At the r²SCAN level, monoclinic TlPb₂SbO₆ (C2/c, #15) shows a Tl 6s electron count per atom (filled states) of 0.8, a Tl 6s-band center vs. VBM (occupied states) of -5.88 eV, a Tl 6p electron count per atom (filled states) of 0.8, a Tl 6p-band center vs. VBM (occupied states) of -4.25 eV, a Pb 6s electron count per atom (filled states) of 1.8 and a Pb 6s-band center vs. VBM (occupied states) of -5.34 eV.
According to r2SCAN+rVV10, monoclinic Cs₂MgU₂Te₆ (C2/m, #12) has a Cs 5p electron count per atom (filled states) of 6.0, a barycentre of the filled part of the Cs 5p band referenced to the Fermi energy of -9.19 eV, a U 6d electron count per atom (filled states) of 2.4, a U 5f electron count per atom (filled states) of 2.9, a barycentre of the filled part of the U 5f band referenced to the Fermi energy of -0.82 eV and a Te 5s electron count per atom (filled states) of 1.7.
According to r2SCAN+rVV10, monoclinic C₁₆H₁₂N₆O₂ (P2₁/c, #14) has a N 2p electron count per atom (filled states) of 3.5 and a N 2p-band center vs. VBM (occupied states) of -3.30 eV.
At the r²SCAN level, tetragonal SrMnCoP₂ (I4̄m2, #119) shows a Mn 3d electron count per atom (filled states) of 5.7, a barycentre of the filled part of the Mn 3d band referenced to the Fermi energy of -3.35 eV, a Co 3d electron count per atom (filled states) of 7.9, a barycentre of the filled part of the Co 3d band referenced to the Fermi energy of -2.46 eV, a P 3p electron count per atom (filled states) of 4.2 and a barycentre of the filled part of the P 3p band referenced to the Fermi energy of -4.08 eV.